[HSE06 hybrid DFT] H_i near the Al2SiO5/GaN(0001) interface, in GaN, 1.8 Å from the Ga-face GaN(0001)/Al2SiO5 interface (no. 1), bonded to 1 N for q = +1 and 1 Ga for q = -1 (remark: one site in one model; a metastable level; the H stays a proton, with its electrons on the stack's own atoms; its depth differs with its charge; this method missed its lab check; includes rebonding): vertical level above valence band of GaN (charge -1 to 0) = 0.26 eV, relaxation energy after the vertical transition (charge -1 to 0) = 1.81 eV, mass-weighted displacement ΔQ between the charge states (0/-1) = 6.7 amu^½ Å
[HSE06 hybrid DFT] gallium vacancy near the heterointerface of pseudomorphic Al0.5Ga0.5N grown on GaN(0001), 1.0 Å into GaN from interface 1, Ga-polarity (0001) face of GaN touching Al0.5Ga0.5N, 4 bonds to N (remark: one site in one model; a metastable level; a broken-symmetry spin state; this method missed its lab check): vertical level above valence band of GaN (charge +1 to 0) = 1.04 eV, relaxation energy after the vertical transition (charge +1 to 0) = 0.38 eV, vertical level above valence band of GaN (charge 0 to +1) = 0.18 eV, relaxation energy after the vertical transition (charge 0 to +1) = 0.47 eV, mass-weighted displacement ΔQ between the charge states (+1/0) = 1.5 amu^½ Å